Formula; Space group; System; Method; Mean distance to the nearest neighbour [Å]; Distance between the film's outermost nuclei [Å]; Shortest distance between two atoms [Å]
clinocervantite (antimony tetroxide); -; (110) surface, thickness t = 10.1 Å; DFT-PBEsol; 1.981; 11.77; 1.828
CaSiSr(010) surface; Pnma, No. 62; thickness t = 4.9 Å; DFT-PBEsol; 2.929; 3.000; 2.878